Relaxed structures from a DFT study of interstitial N at the Si core of the basal 30° Shockley partial in SiC (P63mc)

They can include metastable forms and reference structures, such as a clean host or a free molecule. Learned potentials proposed many of the starting structures, and made any amorphous part.

The defect in the dipole's cell (C448NSi448, charge -1), relaxed in r2SCAN:
897
Lattice="19.1785 -20.1684 -0.681 18.2296 20.1684 0.7312 0 0 12.3107" pbc="T T T"
C 20.66 -0.317 0.046
Si 17.14 0.31 0.043
C 15.39 -0.33 0.095
Si 11.868 0.266 0.051
C 17.279 -17.955 0.181
Si 20.84 -17.332 0.189
C 20.892 -15.442 0.244
Si 19.097 -4.732 0.238
C 19.034 -2.839 0.172
C 24.421 -2.804 0.206
Si 15.487 -2.219 0.2
Si 20.797 -2.204 0.153
Si 26.207 -2.132 0.238
C 15.561 -15.43 0.274
Si 19.118 -14.808 0.252
C 19.144 -12.913 0.286
C 24.503 -12.928 0.314
Si 15.589 -12.286 0.318
Si 20.927 -12.291 0.289
C 15.594 -10.402 0.322
C 20.931 -10.401 0.304
Si 17.37 -9.772 0.302
Si 22.713 -9.767 0.327
C 17.36 -7.879 0.287
C 22.7 -7.87 0.326
Si 15.581 -7.26 0.3
Si 20.914 -7.248 0.291
C 15.559 -5.375 0.276
C 20.886 -5.36 0.255
Si 13.779 -4.755 0.314
Si 24.465 -4.701 0.291
C 13.737 -2.862 0.28
Si 10.248 -2.318 0.339
C 13.812 -12.9 0.357
C 10.257 -10.389 0.425
C 26.288 -10.405 0.387
Si 12.036 -9.774 0.373
C 12.032 -7.891 0.356
Si 10.252 -7.286 0.417
Si 26.279 -7.216 0.4
C 10.248 -5.413 0.422
C 26.27 -5.315 0.375
Si 28.07 -9.766 0.453
C 28.064 -7.856 0.479
Si 8.478 -4.786 0.496
Si 29.883 -4.688 0.544
C 8.485 -2.907 0.536
C 31.666 -5.345 0.594
C 29.922 -2.789 0.601
Si 4.999 -2.222 0.649
Si 8.668 0.248 0.593
C 3.221 -2.846 0.663
Si 31.736 -2.181 0.684
C 5.077 -0.328 0.747
C 31.844 -0.288 0.831
Si 3.329 0.312 0.774
Si 35.429 0.323 0.826
Si 30.074 0.36 0.888
C 3.43 2.202 0.87
Si 7.052 2.787 0.938
Si 33.747 2.849 0.947
C 8.849 2.115 0.991
C 30.204 2.244 1.006
C 7.092 4.685 0.996
Si 5.305 5.338 0.963
Si 7.113 7.861 1.042
Si 28.459 2.894 1.112
C 28.484 4.784 1.148
Si 10.699 5.298 1.124
Si 32.025 5.377 1.056
C 10.691 7.213 1.126
Si 26.715 5.405 1.239
C 26.713 7.29 1.231
Si 12.473 7.855 1.208
Si 28.489 7.905 1.167
C 12.464 9.755 1.217
Si 24.927 10.397 1.227
C 24.928 12.279 1.223
Si 12.468 12.929 1.248
C 24.988 2.258 1.323
C 12.498 4.685 1.262
C 23.181 4.752 1.329
Si 16.078 5.35 1.333
Si 21.406 5.37 1.349
C 16.053 7.247 1.287
C 21.385 7.264 1.313
Si 17.829 7.876 1.308
Si 23.157 7.892 1.287
C 17.818 9.766 1.294
C 23.15 9.774 1.266
Si 14.248 10.393 1.263
Si 19.597 10.398 1.294
C 14.251 12.294 1.282
C 19.603 12.292 1.3
Si 17.827 12.915 1.308
Si 23.158 12.906 1.27
C 17.852 14.805 1.337
C 23.174 14.79 1.3
Si 16.079 15.44 1.335
Si 21.41 15.43 1.336
C 14.34 2.191 1.43
C 19.699 2.215 1.445
Si 12.525 2.787 1.359
Si 17.916 2.837 1.439
Si 23.22 2.861 1.383
C 17.864 4.727 1.366
C 16.135 17.334 1.392
Si 17.924 17.964 1.411
C 23.333 -0.292 1.55
Si 25.089 0.363 1.476
C 18.011 19.859 1.488
C 18.039 -0.323 1.593
Si 14.45 0.299 1.609
Si 19.782 0.318 1.562
C 19.938 -17.959 1.713
Si 18.174 -17.327 1.727
C 16.384 -2.848 1.74
C 21.716 -2.825 1.71
Si 18.139 -2.212 1.699
Si 23.489 -2.177 1.707
C 12.66 -0.351 1.7
C 18.223 -15.437 1.784
Si 16.453 -14.802 1.812
Si 21.795 -14.815 1.793
C 16.476 -12.909 1.847
C 21.821 -12.917 1.826
Si 18.255 -12.289 1.83
C 18.261 -10.402 1.839
Si 20.039 -9.769 1.84
C 14.693 -7.879 1.848
C 20.027 -7.875 1.83
Si 18.245 -7.254 1.821
C 18.219 -5.367 1.788
C 23.572 -5.342 1.83
Si 16.436 -4.74 1.798
Si 21.775 -4.72 1.786
C 27.184 -2.738 1.84
Si 12.825 -2.234 1.812
Si 12.926 -12.274 1.904
Si 23.608 -12.295 1.851
C 12.928 -10.395 1.902
C 23.61 -10.4 1.872
Si 14.703 -9.77 1.864
Si 25.393 -9.761 1.918
C 25.384 -7.854 1.928
Si 12.912 -7.265 1.883
Si 23.593 -7.234 1.868
C 12.892 -5.378 1.869
Si 11.112 -4.758 1.945
Si 27.179 -4.658 1.917
Si 9.364 -9.774 1.972
C 9.361 -7.897 1.961
Si 7.588 -7.277 2.022
Si 28.962 -7.221 2.035
C 7.597 -5.401 2.045
C 11.064 -2.831 1.953
C 28.969 -5.319 2.052
Si 5.838 -4.751 2.105
Si 7.665 -2.26 2.117
Si 29.012 -2.14 2.139
Si 32.579 -4.718 2.154
C 5.876 -2.857 2.163
C 32.635 -2.823 2.214
Si 2.349 -2.209 2.212
C 7.828 -0.368 2.196
Si 34.432 -2.198 2.255
C 2.426 -0.314 2.289
C 34.529 -0.303 2.347
Si 0.674 0.319 2.308
Si 6.028 0.287 2.276
C 29.15 -0.256 2.414
Si 32.767 0.334 2.369
C 6.128 2.174 2.444
Si 4.347 2.819 2.427
C 32.852 2.225 2.475
Si 31.095 2.865 2.538
C 4.397 4.712 2.485
Si 9.782 2.728 2.622
C 9.793 4.646 2.627
C 31.133 4.756 2.597
Si 8.002 5.31 2.56
C 8.009 7.221 2.586
C 27.585 2.366 2.679
Si 29.371 5.411 2.668
C 29.38 7.294 2.69
Si 9.793 7.851 2.655
C 9.787 9.756 2.682
Si 11.569 10.395 2.747
Si 25.835 2.921 2.827
C 25.824 4.796 2.802
Si 13.397 5.33 2.804
C 13.376 7.232 2.763
C 24.044 7.282 2.824
Si 15.155 7.867 2.814
Si 25.82 7.899 2.776
C 15.144 9.76 2.808
C 20.486 9.769 2.832
C 25.816 9.776 2.757
Si 16.926 10.395 2.831
Si 22.263 10.399 2.811
C 11.568 12.302 2.772
C 16.931 12.292 2.842
C 22.268 12.289 2.811
Si 15.151 12.918 2.83
Si 20.495 12.913 2.839
C 11.607 2.136 2.901
C 22.353 2.228 2.947
C 15.191 4.714 2.873
C 20.528 4.735 2.902
Si 18.748 5.359 2.897
Si 24.054 5.395 2.851
C 18.722 7.255 2.854
Si 20.496 7.882 2.85
C 15.177 14.809 2.858
C 20.517 14.8 2.869
Si 18.749 15.435 2.885
C 18.797 17.329 2.94
C 25.937 -0.288 2.997
C 17.035 2.206 2.988
Si 15.239 2.824 2.959
Si 20.578 2.845 2.967
C 15.397 -0.334 3.143
C 20.687 -0.314 3.111
Si 17.143 0.31 3.106
Si 22.436 0.331 3.071
Si 27.583 0.553 3.111
C 19.04 -2.836 3.25
Si 20.807 -2.201 3.229
C 17.28 -17.954 3.253
Si 20.841 -17.333 3.265
C 15.561 -15.428 3.347
C 20.892 -15.443 3.321
Si 19.118 -14.808 3.33
C 20.889 -5.357 3.331
Si 19.099 -4.73 3.316
C 13.738 -2.867 3.337
C 24.422 -2.804 3.282
Si 15.487 -2.222 3.266
Si 26.202 -2.134 3.299
Si 11.791 0.255 3.3
C 13.812 -12.896 3.43
C 19.144 -12.913 3.364
C 24.501 -12.925 3.392
Si 15.589 -12.285 3.393
Si 20.927 -12.29 3.367
C 15.594 -10.4 3.397
C 20.932 -10.4 3.381
Si 12.037 -9.772 3.448
Si 17.37 -9.771 3.379
Si 22.713 -9.765 3.404
C 12.033 -7.89 3.433
C 17.36 -7.879 3.364
C 22.702 -7.866 3.402
Si 15.582 -7.26 3.378
Si 20.915 -7.246 3.368
C 15.559 -5.375 3.351
C 26.275 -5.304 3.449
Si 13.78 -4.757 3.387
Si 24.466 -4.697 3.369
C 10.258 -10.386 3.5
C 26.288 -10.405 3.466
Si 28.07 -9.766 3.531
Si 10.252 -7.287 3.485
Si 26.281 -7.211 3.477
C 10.246 -5.415 3.493
C 28.065 -7.855 3.557
Si 8.475 -4.791 3.585
Si 29.891 -4.693 3.62
C 8.473 -2.917 3.647
Si 10.227 -2.317 3.6
C 31.671 -5.348 3.671
C 3.221 -2.845 3.735
C 29.939 -2.798 3.673
Si 5 -2.222 3.718
Si 31.752 -2.185 3.756
C 5.086 -0.328 3.79
Si 3.333 0.311 3.83
Si 8.594 0.263 3.842
C 31.886 -0.291 3.893
Si 35.434 0.323 3.896
C 3.432 2.201 3.945
Si 30.135 0.349 3.96
Si 7.038 2.803 4.023
Si 33.749 2.851 4.016
Si 5.302 5.343 4.042
C 8.813 2.138 4.087
C 30.208 2.249 4.078
C 7.084 4.695 4.075
Si 32.026 5.383 4.128
Si 7.112 7.861 4.12
C 10.217 -0.507 4.163
Si 28.477 2.964 4.195
C 28.498 4.83 4.226
Si 10.701 5.298 4.199
C 10.691 7.213 4.202
Si 28.491 7.908 4.24
C 12.504 4.689 4.334
Si 26.716 5.417 4.317
C 26.713 7.298 4.309
Si 12.474 7.855 4.286
C 12.465 9.755 4.295
C 23.151 9.775 4.345
Si 14.248 10.392 4.341
Si 24.928 10.397 4.304
C 24.929 12.281 4.299
Si 12.47 12.927 4.325
Si 23.159 12.907 4.345
C 24.998 2.244 4.401
Si 12.538 2.797 4.431
C 17.866 4.724 4.445
C 23.185 4.75 4.408
Si 16.079 5.348 4.412
Si 21.409 5.368 4.429
C 16.053 7.246 4.365
C 21.386 7.263 4.392
Si 17.83 7.875 4.386
Si 23.157 7.893 4.366
C 17.818 9.765 4.372
Si 19.598 10.397 4.372
C 14.252 12.292 4.359
C 19.603 12.291 4.378
Si 17.827 12.915 4.386
C 17.853 14.805 4.415
C 23.174 14.791 4.373
Si 16.08 15.44 4.412
Si 21.41 15.43 4.411
Si 25.055 0.333 4.528
C 14.356 2.192 4.503
C 19.705 2.214 4.524
Si 17.918 2.834 4.518
Si 23.229 2.857 4.465
C 16.135 17.335 4.468
Si 17.924 17.964 4.488
C 23.32 -0.301 4.623
Si 19.803 0.318 4.64
C 18.013 19.859 4.563
C 18.04 -0.32 4.671
Si 14.534 0.298 4.672
C 19.94 -17.96 4.79
Si 18.173 -17.329 4.804
C 16.377 -2.842 4.818
C 21.72 -2.827 4.786
Si 18.139 -2.209 4.776
Si 23.495 -2.182 4.787
C 12.844 -0.366 4.757
C 18.221 -15.438 4.862
Si 16.451 -14.803 4.889
Si 21.792 -14.812 4.872
C 16.474 -12.909 4.925
C 21.819 -12.915 4.904
Si 18.254 -12.289 4.908
Si 23.608 -12.295 4.929
C 18.26 -10.401 4.917
C 23.611 -10.399 4.949
Si 14.709 -9.774 4.942
Si 20.038 -9.769 4.917
C 14.705 -7.891 4.926
C 20.026 -7.874 4.907
Si 18.244 -7.252 4.898
Si 23.594 -7.232 4.945
C 12.925 -5.418 4.947
C 18.217 -5.365 4.865
C 23.575 -5.341 4.907
Si 16.433 -4.737 4.876
Si 21.777 -4.719 4.863
C 27.21 -2.728 4.909
Si 12.871 -2.261 4.886
Si 12.93 -12.266 4.981
C 12.932 -10.389 4.98
Si 25.394 -9.759 4.996
C 9.365 -7.89 5.04
C 25.386 -7.848 5.006
Si 12.93 -7.285 4.961
Si 11.152 -4.838 5.019
Si 27.189 -4.651 4.991
C 11.165 -3.008 5.023
Si 9.367 -9.771 5.05
Si 7.588 -7.28 5.101
Si 28.964 -7.219 5.113
C 7.589 -5.406 5.125
C 28.975 -5.318 5.13
Si 5.828 -4.757 5.183
Si 32.58 -4.719 5.232
C 5.843 -2.871 5.242
Si 7.601 -2.252 5.199
Si 29.058 -2.152 5.22
C 32.639 -2.824 5.291
Si 2.355 -2.209 5.29
Si 34.436 -2.198 5.332
C 7.615 -0.358 5.296
C 2.444 -0.314 5.365
C 34.551 -0.304 5.418
Si 0.681 0.318 5.385
Si 5.93 0.303 5.367
Si 32.801 0.336 5.439
C 29.302 -0.29 5.512
Si 27.631 0.545 5.538
C 6.103 2.188 5.524
C 32.864 2.229 5.546
Si 4.336 2.831 5.507
Si 31.111 2.879 5.607
C 4.391 4.72 5.564
Si 8.004 5.311 5.637
Si 9.801 2.74 5.689
C 9.798 4.653 5.704
C 31.14 4.768 5.668
Si 29.386 5.443 5.743
C 8.01 7.222 5.664
Si 9.794 7.851 5.732
C 27.629 2.396 5.764
C 13.375 7.23 5.842
C 29.386 7.315 5.766
C 9.787 9.756 5.759
C 25.817 9.779 5.835
Si 11.569 10.396 5.825
C 11.569 12.302 5.85
C 10.243 -0.515 5.902
Si 25.861 2.912 5.906
C 25.833 4.793 5.877
Si 13.395 5.327 5.885
Si 24.061 5.392 5.929
C 18.723 7.254 5.932
C 24.046 7.281 5.902
Si 15.155 7.866 5.892
Si 20.497 7.881 5.928
Si 25.821 7.902 5.855
C 15.143 9.759 5.886
C 20.487 9.769 5.91
Si 16.926 10.394 5.908
Si 22.264 10.4 5.889
C 16.931 12.291 5.92
C 22.269 12.291 5.889
Si 15.152 12.917 5.908
Si 20.496 12.914 5.917
C 15.178 14.809 5.936
C 20.518 14.802 5.946
C 26.003 -0.289 6.014
C 11.637 2.155 5.961
C 22.368 2.224 6.029
Si 15.237 2.823 6.038
Si 20.589 2.84 6.046
C 15.19 4.713 5.954
C 20.532 4.732 5.98
Si 18.751 5.358 5.975
Si 18.75 15.436 5.963
C 18.8 17.331 6.018
C 17.034 2.206 6.068
C 20.713 -0.312 6.196
Si 11.867 0.266 6.207
Si 17.144 0.311 6.2
Si 22.481 0.325 6.169
C 17.28 -17.955 6.333
Si 20.838 -17.333 6.345
C 19.045 -2.834 6.324
Si 20.814 -2.199 6.306
C 15.392 -0.329 6.251
C 15.56 -15.43 6.427
C 20.89 -15.443 6.399
Si 19.116 -14.809 6.408
C 19.143 -12.914 6.442
Si 20.926 -12.291 6.445
C 17.36 -7.879 6.443
Si 20.916 -7.246 6.445
C 15.559 -5.374 6.431
C 20.89 -5.357 6.407
Si 19.101 -4.728 6.392
Si 24.471 -4.693 6.445
C 13.738 -2.862 6.435
C 24.434 -2.8 6.355
Si 15.488 -2.218 6.356
Si 26.218 -2.116 6.362
C 13.81 -12.896 6.51
C 24.503 -12.928 6.469
Si 15.588 -12.285 6.474
C 15.594 -10.401 6.478
C 20.931 -10.402 6.459
C 26.289 -10.404 6.542
Si 12.038 -9.772 6.528
Si 17.37 -9.771 6.457
Si 22.712 -9.767 6.48
C 12.033 -7.89 6.512
C 22.7 -7.871 6.476
Si 15.582 -7.259 6.456
C 26.28 -5.292 6.526
Si 13.78 -4.755 6.47
Si 10.248 -2.318 6.494
C 10.259 -10.387 6.58
Si 28.07 -9.764 6.608
C 28.065 -7.853 6.634
Si 10.252 -7.286 6.573
Si 26.284 -7.204 6.555
C 10.248 -5.413 6.578
Si 8.478 -4.786 6.652
Si 29.892 -4.691 6.703
C 8.485 -2.907 6.691
Si 8.667 0.248 6.748
C 31.672 -5.348 6.75
C 3.22 -2.845 6.819
C 29.944 -2.803 6.763
Si 4.998 -2.223 6.804
Si 31.76 -2.18 6.836
C 5.076 -0.328 6.903
Si 3.327 0.312 6.929
C 31.949 -0.289 6.961
Si 35.433 0.322 6.979
Si 30.222 0.364 7.006
C 3.428 2.202 7.025
C 8.848 2.115 7.146
C 30.242 2.267 7.142
Si 7.052 2.787 7.093
Si 33.749 2.849 7.097
Si 5.305 5.338 7.118
C 7.092 4.685 7.151
Si 32.024 5.381 7.208
Si 7.113 7.861 7.197
Si 28.518 3.006 7.256
C 28.514 4.86 7.29
Si 10.699 5.298 7.28
C 10.691 7.213 7.281
Si 28.492 7.907 7.322
C 12.498 4.685 7.418
Si 26.722 5.418 7.394
C 16.054 7.246 7.443
C 26.713 7.299 7.387
Si 12.473 7.856 7.364
Si 23.158 7.892 7.443
C 12.464 9.756 7.373
C 17.818 9.765 7.45
C 23.151 9.774 7.422
Si 14.248 10.392 7.418
Si 19.598 10.397 7.45
Si 24.928 10.397 7.383
C 14.252 12.293 7.437
C 24.929 12.28 7.379
Si 12.47 12.928 7.403
Si 23.158 12.906 7.425
C 25.03 2.26 7.479
Si 12.525 2.787 7.514
Si 23.25 2.849 7.542
C 17.867 4.725 7.521
C 23.192 4.747 7.486
Si 16.08 5.35 7.489
Si 21.414 5.366 7.506
C 21.387 7.261 7.47
Si 17.83 7.875 7.464
C 19.603 12.292 7.455
Si 17.827 12.915 7.463
C 17.852 14.805 7.492
C 23.173 14.79 7.456
Si 16.079 15.441 7.49
Si 21.409 15.43 7.491
C 16.134 17.336 7.547
C 14.339 2.19 7.585
C 19.705 2.213 7.597
Si 17.921 2.835 7.593
Si 17.924 17.964 7.567
C 18.013 19.859 7.642
C 18.054 -0.322 7.743
C 23.428 -0.288 7.719
Si 19.807 0.316 7.709
Si 25.289 0.369 7.655
Si 14.45 0.299 7.763
C 19.936 -17.959 7.869
Si 18.171 -17.329 7.885
C 18.22 -15.439 7.941
Si 21.795 -14.816 7.949
C 18.221 -5.366 7.942
Si 21.78 -4.718 7.938
C 16.388 -2.846 7.894
C 21.727 -2.821 7.861
Si 18.146 -2.21 7.851
Si 23.509 -2.174 7.863
C 12.66 -0.351 7.854
Si 16.45 -14.805 7.969
C 16.474 -12.911 8.003
C 21.821 -12.918 7.981
Si 18.253 -12.29 7.986
Si 23.608 -12.295 8.006
C 18.26 -10.402 7.994
C 23.61 -10.399 8.026
Si 14.704 -9.769 8.02
Si 20.038 -9.769 7.995
C 14.694 -7.879 8.003
C 20.027 -7.875 7.984
Si 12.913 -7.265 8.039
Si 18.246 -7.253 7.975
Si 23.592 -7.239 8.018
C 12.892 -5.378 8.025
C 23.572 -5.355 7.975
Si 16.438 -4.739 7.953
C 27.188 -2.683 8.01
Si 12.825 -2.234 7.966
Si 12.928 -12.271 8.063
C 12.93 -10.393 8.058
Si 9.366 -9.776 8.129
Si 25.394 -9.76 8.072
C 9.362 -7.899 8.117
C 25.386 -7.851 8.08
Si 11.112 -4.758 8.1
Si 27.184 -4.632 8.074
C 11.064 -2.832 8.108
Si 7.589 -7.278 8.178
Si 28.96 -7.216 8.192
C 7.597 -5.402 8.201
C 28.967 -5.312 8.208
Si 5.838 -4.751 8.26
Si 32.578 -4.716 8.312
C 5.876 -2.857 8.318
Si 7.664 -2.26 8.273
Si 29.046 -2.101 8.287
C 32.637 -2.82 8.376
Si 2.348 -2.209 8.368
Si 34.435 -2.197 8.415
C 7.828 -0.368 8.351
C 2.423 -0.314 8.446
Si 6.027 0.287 8.431
Si 27.75 0.65 8.433
C 34.547 -0.304 8.511
C 29.389 -0.242 8.501
Si 0.67 0.318 8.466
Si 32.794 0.333 8.535
C 6.127 2.174 8.599
C 32.866 2.225 8.633
Si 4.346 2.819 8.582
C 4.397 4.712 8.64
Si 31.113 2.871 8.693
Si 8.002 5.31 8.715
C 8.009 7.221 8.741
C 27.686 2.473 8.812
Si 9.782 2.728 8.777
C 9.793 4.646 8.782
C 31.138 4.761 8.754
Si 29.381 5.43 8.835
Si 9.793 7.852 8.81
C 9.787 9.757 8.837
C 13.376 7.232 8.918
C 29.383 7.306 8.854
Si 25.822 7.9 8.934
C 25.817 9.777 8.914
Si 11.568 10.397 8.902
C 11.566 12.305 8.928
Si 25.889 2.913 8.978
C 15.192 4.714 9.028
C 25.836 4.794 8.962
Si 13.397 5.33 8.959
Si 24.063 5.391 9.007
C 18.723 7.254 9.01
C 24.046 7.28 8.98
Si 15.155 7.867 8.969
Si 20.497 7.881 9.005
C 15.144 9.761 8.964
C 20.487 9.769 8.987
Si 16.926 10.395 8.986
Si 22.264 10.399 8.966
C 16.931 12.292 8.998
C 22.268 12.289 8.967
Si 15.151 12.919 8.985
Si 20.495 12.913 8.995
C 15.177 14.81 9.015
C 20.516 14.801 9.024
Si 18.748 15.436 9.041
C 11.607 2.137 9.056
C 17.036 2.206 9.14
C 22.36 2.223 9.098
Si 15.24 2.824 9.113
Si 20.583 2.841 9.119
C 20.53 4.733 9.057
Si 18.75 5.358 9.052
C 18.796 17.33 9.097
Si 22.463 0.325 9.215
C 15.399 -0.334 9.294
C 20.701 -0.314 9.262
Si 17.146 0.309 9.255
C 17.278 -17.956 9.416
Si 20.84 -17.333 9.421
C 24.383 -2.852 9.438
C 19.042 -2.836 9.404
Si 15.488 -2.222 9.42
Si 20.811 -2.203 9.38
C 25.813 -0.388 9.404
C 15.559 -15.432 9.508
C 20.892 -15.443 9.477
Si 19.117 -14.809 9.485
C 19.143 -12.914 9.519
C 24.501 -12.925 9.547
Si 20.927 -12.291 9.522
C 20.932 -10.401 9.536
Si 17.37 -9.772 9.534
C 17.361 -7.88 9.518
Si 15.582 -7.26 9.533
Si 20.916 -7.247 9.521
C 15.56 -5.376 9.505
C 20.89 -5.359 9.483
Si 13.781 -4.757 9.542
Si 19.101 -4.73 9.47
Si 24.448 -4.72 9.522
C 13.738 -2.866 9.492
Si 26.161 -2.196 9.505
Si 11.791 0.255 9.455
C 13.81 -12.899 9.591
Si 15.587 -12.287 9.551
C 15.594 -10.402 9.553
C 26.288 -10.405 9.62
Si 12.038 -9.774 9.605
Si 22.713 -9.767 9.559
C 12.033 -7.891 9.589
C 22.702 -7.869 9.556
Si 10.252 -7.287 9.641
Si 26.281 -7.209 9.629
C 10.246 -5.416 9.648
C 26.27 -5.301 9.601
C 10.258 -10.388 9.66
Si 28.07 -9.765 9.686
C 28.064 -7.854 9.712
Si 8.475 -4.792 9.74
C 31.666 -5.342 9.828
Si 29.883 -4.683 9.776
C 8.473 -2.917 9.802
C 29.929 -2.785 9.833
Si 10.227 -2.317 9.755
C 3.221 -2.845 9.89
Si 5 -2.222 9.874
Si 31.748 -2.178 9.919
C 5.085 -0.327 9.946
N 27.149 0.034 9.917
Si 3.332 0.311 9.986
Si 8.594 0.263 9.997
C 31.9 -0.289 10.065
Si 35.429 0.322 10.066
Si 30.152 0.361 10.1
C 3.432 2.201 10.1
C 8.813 2.138 10.242
C 30.236 2.254 10.239
Si 7.038 2.803 10.178
Si 33.747 2.847 10.182
C 7.084 4.695 10.23
Si 5.302 5.343 10.196
C 10.218 -0.507 10.318
Si 32.023 5.377 10.292
Si 7.112 7.861 10.275
Si 28.511 2.965 10.354
C 28.505 4.831 10.397
Si 10.701 5.298 10.354
C 10.691 7.213 10.357
Si 12.473 7.855 10.441
Si 28.492 7.905 10.405
C 12.504 4.689 10.489
Si 26.722 5.414 10.477
C 16.052 7.246 10.52
C 21.386 7.263 10.547
C 26.714 7.296 10.467
Si 17.829 7.875 10.541
Si 23.158 7.891 10.521
C 12.464 9.756 10.45
C 17.818 9.765 10.527
C 23.151 9.774 10.5
Si 14.247 10.393 10.496
Si 19.597 10.397 10.527
Si 24.928 10.397 10.46
C 14.25 12.295 10.514
C 19.603 12.292 10.533
C 24.929 12.28 10.455
Si 12.468 12.931 10.481
Si 17.826 12.916 10.541
Si 23.159 12.907 10.501
C 23.174 14.791 10.528
C 24.989 2.237 10.556
Si 12.538 2.797 10.586
Si 23.223 2.86 10.614
C 17.864 4.724 10.599
C 23.184 4.75 10.562
Si 16.078 5.348 10.566
Si 21.408 5.369 10.583
C 17.852 14.805 10.571
Si 16.079 15.441 10.569
Si 21.41 15.43 10.566
C 16.134 17.335 10.629
Si 17.923 17.964 10.647
C 14.356 2.192 10.657
C 19.701 2.213 10.674
Si 17.916 2.833 10.67
C 18.01 19.859 10.727
C 18.034 -0.321 10.821
C 23.246 -0.317 10.829
Si 14.535 0.298 10.825
Si 19.793 0.316 10.785
Si 24.939 0.343 10.801
C 19.94 -17.96 10.947
C 21.704 -2.836 10.948
Si 18.137 -2.21 10.929
Si 23.473 -2.2 10.944
C 12.845 -0.366 10.911
Si 18.174 -17.329 10.963
C 18.222 -15.439 11.018
Si 16.451 -14.804 11.047
Si 21.792 -14.812 11.027
C 18.217 -5.366 11.019
Si 16.433 -4.738 11.031
Si 21.77 -4.726 11.02
C 16.376 -2.843 10.973
Si 12.871 -2.261 11.04
C 16.475 -12.91 11.081
C 21.819 -12.915 11.059
Si 12.927 -12.273 11.142
Si 18.254 -12.289 11.063
Si 23.607 -12.295 11.084
C 12.93 -10.394 11.136
C 18.26 -10.402 11.072
C 23.61 -10.4 11.105
Si 14.708 -9.776 11.098
Si 20.038 -9.769 11.072
Si 25.393 -9.761 11.15
C 14.705 -7.892 11.081
C 20.027 -7.874 11.062
Si 12.929 -7.286 11.117
Si 18.244 -7.253 11.053
Si 23.591 -7.24 11.102
C 12.926 -5.418 11.102
C 23.567 -5.353 11.067
C 27.176 -2.759 11.091
Si 9.366 -9.771 11.206
C 9.364 -7.89 11.195
C 25.384 -7.852 11.158
Si 11.152 -4.838 11.174
Si 27.176 -4.665 11.16
C 11.165 -3.008 11.177
Si 7.588 -7.279 11.256
Si 28.962 -7.22 11.268
C 7.589 -5.406 11.281
C 28.969 -5.318 11.285
Si 5.828 -4.757 11.338
Si 32.576 -4.715 11.389
C 5.843 -2.87 11.397
Si 7.602 -2.252 11.354
Si 2.356 -2.209 11.446
Si 29.015 -2.142 11.358
C 32.631 -2.821 11.454
Si 34.429 -2.198 11.494
C 7.616 -0.358 11.451
C 2.444 -0.314 11.522
Si 0.681 0.317 11.543
Si 5.931 0.303 11.523
Si 27.525 0.462 11.545
C 29.219 -0.263 11.627
C 34.529 -0.304 11.592
Si 32.768 0.332 11.622
C 6.104 2.188 11.679
C 32.858 2.223 11.718
Si 4.336 2.831 11.662
C 4.391 4.72 11.719
Si 9.801 2.741 11.845
Si 31.104 2.864 11.781
C 31.136 4.755 11.837
Si 8.004 5.311 11.792
C 8.009 7.222 11.819
C 27.606 2.305 11.883
C 9.798 4.653 11.859
Si 29.377 5.418 11.921
C 29.383 7.298 11.935
Si 9.794 7.851 11.887
C 9.787 9.756 11.914
C 25.831 4.781 12.032
Si 13.394 5.327 12.039
C 13.374 7.23 11.997
Si 15.154 7.867 12.047
Si 25.822 7.9 12.011
C 15.143 9.76 12.041
C 25.817 9.778 11.992
Si 11.569 10.396 11.98
Si 22.263 10.4 12.043
C 11.567 12.303 12.005
C 22.268 12.29 12.044
C 10.244 -0.515 12.057
C 11.638 2.155 12.116
Si 25.85 2.899 12.056
C 15.19 4.714 12.109
C 20.526 4.736 12.134
Si 18.747 5.36 12.129
Si 24.059 5.389 12.083
C 18.722 7.255 12.087
C 24.047 7.278 12.057
Si 20.496 7.882 12.083
C 20.487 9.77 12.065
Si 16.925 10.395 12.063
C 16.93 12.292 12.075
Si 15.15 12.919 12.063
Si 20.496 12.914 12.072
C 15.175 14.81 12.092
C 20.518 14.801 12.102
Si 18.75 15.436 12.119
C 17.033 2.206 12.223
C 22.346 2.227 12.18
Si 15.236 2.823 12.193
Si 20.573 2.846 12.198
C 18.801 17.331 12.174
C 25.993 -0.262 12.311
Si 22.396 0.329 12.329
